First-principles data

Compound, Space group, System, Theory, Remark, Result
the reaction Ir(MeCp)(cod)* + O* → Ir(cod)* + cyclo[C(CH3)CH(O)CHCHCH]* on Ir(100), -, "cod: 1,5-cyclooctadiene", harmonic transition-state theory on optB88-vdW//rev-vdW-DF2, "the same calculation in rev-vdW-DF2 missed its lab check on barriers; the path may rise further; only an estimate, as no saddle converged", "lg(k_f/s⁻¹) at 200 °C, site-normalised, unit coverages 12.7; lg(k_f/s⁻¹) at 300 °C, site-normalised, unit coverages 12.6; lg(k_f/s⁻¹) at 400 °C, site-normalised, unit coverages 12.5; log10 of the site-normalized backward rate constant in s⁻¹ at unit coverages, 300 °C -14.4"
"SiO2 (amorphous, free surface OH: 1.4 nm⁻²)", -, "etch step (*O)2SiF2 + HF(g) + NH3(g) → (*O)SiF3 + *OH + NH3(g) (HF breaking the Si-O back bond, with NH3 as the proton's relay; once the site has reacted with 1 HF), at the Si atom initially bonded to two F (1.58, 1.58 Å) and two O (1.59, 1.61 Å), 1.59 Å bond cleaved, 1.45 nm² surface cell", transition-state theory on HSE06-D3(BJ)//r2SCAN+rVV10 with a ωB97M-V cluster correction, "r2SCAN+rVV10 missed its lab check on barriers; a barrierless path may exist; one patch of a glass that a learned potential made; one site of one small amorphous model; other bonds change too; the products lie above the transition state; the saddle may be that of another motion; the surface is metastable, as it has a lower form", "decimal logarithm of the rate constant for barrier crossing from an intermediate, k in s⁻¹, 25 °C 3.0; decimal logarithm of the rate constant for barrier crossing from an intermediate, k in s⁻¹, 250 °C 7.9; decimal logarithm of the rate constant for barrier crossing from an intermediate, k in s⁻¹, 600 °C 10.5"
clean (010) facet of β-Ga2O3, -, "reaction Ga(OiPr)3* + 3 H* (on O) → Ga vacancy holding 3 H + Ga(OiPr)3(g) at a top Ga atom (originally bonded to 3 O), surface area of 1.37 nm² per cell", rev-vdW-DF2//r2SCAN+rVV10, "not checked against measurements; the surface is metastable, as it has a lower form", etch product desorption energy 4.21 eV
uncoated GaN(10-10) substrate, -, "ordered monolayer of the phosphonic acid C6H7O3P (R-PO(OH)2 → RPO3H* + H*, R = phenyl, H* on a surface anion), 3.04 molecules per square nanometre, with 1 in the computational cell", rev-vdW-DF2, "this kind of calculation missed its lab check; such changes were mostly too negative; protons moved, so the layer isn't quite the equation's product", "vacuum level shift ΔE_vac on coating, excluding band bending 0.28 eV"
non-crystalline In-Zn oxide of metal composition In:Zn = 1:2, -, "In atom (bonded to 6 O; 2.61 Å from the defect) at interstitial H (charge +1; as a hydroxyl; nearest metals Zn at 2.3 Å, In at 2.5 Å, In at 2.6 Å, In at 2.8 Å and In at 2.9 Å)", LAK on r2SCAN geometries, "such values missed their lab check, which had only other elements; a learned potential made the glass", ¹¹⁵In quadrupolar coupling constant C_Q 74 MHz
the reaction (CH3)3CNH2* → CH3C(CH2)(CH3)NH2* + H* on Rh(111) precovered with 6.0 Cl per nm², -, 1.01 nm² cell, r2SCAN+rVV10//rev-vdW-DF2, "the same calculation in rev-vdW-DF2 missed its lab check on clean surfaces' barriers; the barrier may be too high, as the path starts above the reactants' lowest state; any barrier to entering the layer is left out; the slab's lower magnetic state isn't used", transition-state energy relative to the gas-phase reactant -0.65 eV
HfO2, Pca21, "Al on Hf's site next to Al on Hf's site, charge -1, spin 1/2, about C1 symmetry, nucleus: Al with 6 O at 1.86 to 2.03 Å, part of the defect, 1.86 Å from the atom with the most spin", HSE06 hybrid DFT, this charge is never the stable one; the electron may be partly the host's own; the isotropic part lacks core polarization, isotropic hyperfine parameter a for ²⁷Al -31.1 MHz; ²⁷Al anisotropic hyperfine constant b (A∥ = a + 2b) 1.31 MHz
monoclinic zirconium(IV) oxide, No. 14, "Ta–H complex (Ta_Zr–H_i), charge +1, spin 1/2, about C1 symmetry, nucleus: Ta with 7 O at 2.06 to 2.20 Å and 1 H at 2.36 Å, part of the defect and with the most spin", HSE06 hybrid DFT, "transition-metal guests' couplings missed their lab check; this charge is never the stable one; much of the isotropic part may be the PAW potential's error; the PAW potential made test molecules' isotropic parts too large; the orbital term is left out, and may be large; the isotropic part lacks core polarization; in a test radical the isotropic part was over 25% off the all-electron value", ¹⁸¹Ta isotropic hyperfine constant a -450 MHz
copper, No. 225, "Mn_Cu–F_Cu defect pair, 108-site supercell, 4.59 Å apart on lattice sites 4.37 Å apart, no shared host neighbours", r2SCAN meta-GGA, -, relaxation volume change ΔV_rel on pairing 0.0 Å³; greatest distance moved by a host atom 0.06 Å; partial charge on manganese from Bader analysis 0.72 e; nearest Mn–Cu separation 2.55 Å; displacement of Mn from the ideal lattice site 0.01 Å; partial charge on fluorine from Bader analysis -0.75 e
second activated complex formed as H3PO4 breaks the Si–N bond of SiF3–N(SiH3)2 (a cluster mimicking silicon nitride) in aqueous medium, -, "4 further explicit waters, etchant at 1 mol/L, associative path; at this point: H transfer", B3LYP-D4/C-PCM, -, Si–N_LG distance (LG: leaving group) 1.814 Å; magnitude of the imaginary frequency ν‡ 996 cm⁻¹
Ge-Ge bond-breaking attack of OH⁻(aq) on the GeH2(GeH3)-GeH3 cluster model of germanium, -, "etchant 1 mol dm⁻³, 1 additional explicit solvent water, direct route with no adduct", B3LYP-D4/C-PCM, this method missed its lab check; with so few waters the barrier may be far off; ωB97M-V's barriers for Ge and SiGe are far above those from measured etch rates, Gibbs free energy increase at 25 °C between the two points that define the ωB97M-V barrier 92.9 kJ mol⁻¹
gaseous MgH(NMe2), -, name: (dimethylamido)hydridomagnesium, binary-encounter-Bethe (BEB) theory on G0W0 levels//ωB97X-D3(BJ), not checked against measurements, total electron impact ionisation cross-section at 8 eV 0.0462 Å²; total electron impact ionisation cross-section at 10 eV 0.479 Å²; total electron impact ionisation cross-section at 12 eV 1.23 Å²; total electron impact ionisation cross-section at 15 eV 2.76 Å²; total electron impact ionisation cross-section at 20 eV 5.65 Å²; total electron impact ionisation cross-section at 30 eV 9.41 Å²
CH3OH* → CH3O* + H* on Mo(110) precovered with 1.8 CH2CHCHCH2/nm², -, in-plane cell area 1.12 nm², optB88-vdW//rev-vdW-DF2, the same calculation in rev-vdW-DF2 missed its lab check on clean surfaces' barriers; the layer has a lower arrangement that the search missed; any barrier to entering the layer is left out, transition-state energy relative to the gas-phase reactant -0.61 eV
the gas-phase ion-pair formation e⁻ + Ti(NMe2)3(O2CH) → Ti(NMe2)2(O2CH)⁻ + NMe2⁺ (rearranged) + e⁻, -, -, r2SCAN-D4//ωB97X-D3(BJ), not checked against measurements; a ground state's spin is unsure, thermodynamic threshold energy at 0 K 8.91 eV
ordered AlSb0.125As0.875, No. 216, "Ag replacing Al (Ag_Al), ordered alloy, 16e site, 4 As neighbours at a mean 2.48 Å", r2SCAN meta-GGA, -, "net atomic charge of Ag from Bader analysis, defect charge state -2 0.09 e"
zinc-blende GaAs, F-43m, "O on As's site next to Sn on Ga's site, in its lowest form at each charge", HSE06 hybrid DFT, the pair may not be bound, "CTL (+2/0) referenced to the valence band edge, cell volume changed hydrostatically by -1.5% 0.182 eV; CTL (+2/0) referenced to the valence band edge, cell volume changed hydrostatically by +1.5% 0.259 eV; ε(+2/0) − E_VBM at -2% (001) biaxial strain, lowest-energy orientation 0.069 eV; ε(+2/0) − E_VBM at +2% (001) biaxial strain, lowest-energy orientation 0.139 eV; ε(+2/0) − E_VBM for the lowest-energy orientation under [110] uniaxial stress at -1% strain 0.141 eV; ε(+2/0) − E_VBM for the lowest-energy orientation under [110] uniaxial stress at +1% strain 0.194 eV"
a-InGaZnO4 obtained at a quenching rate of 270 K ps⁻¹, -, "O atom (of a hydroxyl; neighbours Zn at 1.94 Å (which has 4 O), Zn at 2.03 Å (4 O), In at 2.49 Å (4 O); H at 0.979 Å; 0.98 Å from the defect) at interstitial H (charge -1; as a hydroxyl; nearest metals Zn at 2.3 Å, Zn at 2.4 Å, In at 3.0 Å, Ga at 3.0 Å and In at 3.0 Å)", LAK on r2SCAN geometries, "such values missed their lab check; a learned potential made the glass; metals trap two of the electrons, and in HSE06 such forms are almost never as stable as charge +1", ¹⁷O quadrupole coupling constant (C_Q) -5.72 MHz; EFG asymmetry parameter η 0.35
amorphous In-Ga-Zn-O (In:Ga:Zn = 3:2:1), -, "In atom (bonded to 5 O; 3.13 Å from the defect) at interstitial H (charge +1; as a hydroxyl; nearest metals In at 2.5 Å, In at 2.5 Å, In at 2.6 Å, In at 3.1 Å and Ga at 3.3 Å)", r2SCAN meta-GGA, "not checked against measurements; a learned potential made the glass; without the cell's charged background, about 0.2 eV higher per unit of positive charge; with the core hole its sign may differ", "In 1s binding energy shift without final-state effects, relative to the In average in the defect-free film -0.02 eV; In 1s binding energy shift in the initial-state approximation, relative to the same atom without the defect 0.11 eV"
interstitial H atom near the interface of a GeO2 layer on Ge(111), -, "2.9 Å on the Ge side of interface 1, coordinated by 1 Ge at charge +1 and by 1 Ge at charge -1", HSE06 hybrid DFT, one site in one model, "total spin magnetization in charge state 0 1 μB; minimum bond length at the H atom (H–Ge bond), charge state 0 1.556 Å; q_IAO(H), charge state 0 -0.08 e; maximum on-site spin moment from Hirshfeld partitioning, on Ge, charge state 0 0.49 μB"
Pca2_1 Hf0.5Zr0.5O2 (100) slab in vacuum (6 cation layers), -, "polar axis c, Hf and Zr in alternate planes, 1×2 cell, bare, doped with 1 Ce for Hf per 51 Å² cell, dopants in the second cation layer at the face with the lower vacuum level before doping", r2SCAN on r2SCAN+rVV10 geometries, the same calculation in r2SCAN+rVV10 missed its lab check, "segregation energy of Ce from the film's middle, negative if favorable -0.065 eV per Ce"
a-Al2O3/a-In3GaZn2O8 stack, -, O atom (bonded to 1 H at 0.99 Å and 2 Al at 1.79 to 1.86 Å; bonded to the added H; 0.4 Å into the amorphous In3GaZn2O8 from the interface) at C on O's site with added H (charge +7; 0.6 Å into the amorphous In3GaZn2O8 from the interface) in a stack, HSE06 ΔSCF, atoms' shifts narrowly missed their lab check; one small model of the interface; includes a wider rearrangement of the stack; an unsure alignment; atoms move off their sites, defect-induced shift in the O 1s binding energy of the same atom 2.25 eV
non-crystalline Ga-Zn oxide of metal composition Ga:Zn = 2:1, -, "O atom (bonded to 3 Ga at 1.87 to 2.01 Å), melt-quench model no. 6, without defects", HSE06 on r2SCAN geometries, such values missed their lab check; a learned potential made the glass, ¹⁷O quadrupole coupling constant (C_Q) 5.32 MHz
α-aluminum(III) oxide, -, "La–O complex (La_Al–O_i), charge +2, spin 1, about C1 symmetry, nucleus: Al with 5 O at 1.78 to 2.02 Å, 2.26 Å from the atom with the most spin", PBEsol on HSE06 geometries, -, quadrupole coupling constant C_Q(²⁷Al) -8.51 MHz; net unpaired spin inside the atomic Voronoi polyhedron -0.002 electrons
zinc-blende InP, F-43m, "N on P's site next to O on P's site, charge +1, Cs symmetry, atom: the defect's O, with 3 In as neighbours", r2SCAN meta-GGA, the structure may be metastable in r2SCAN, "largest wavenumber from the one-atom partial Hessian (rest of the lattice frozen) 381 cm⁻¹; ν̃_E (intermediate-stiffness axis, all other atoms fixed) 380 cm⁻¹; Einstein-oscillator wavenumber ν̃_E for one atom vibrating along its axis of smallest force constant in an otherwise rigid lattice 216 cm⁻¹"